First-principles data

trigonal InGaAl₄P₆ (space group P3m1, trigonal), neutral P-site vacancy (site 4 of 6), 48-atom supercell, referenced to the pure elements | DFT (r2SCAN) | formation energy: 4.52 eV
orthorhombic NaH₃O₂ (space group Pbca, orthorhombic), 2D sheet, 2-layer slab | optB88-vdW | ionization energy: 5.87 eV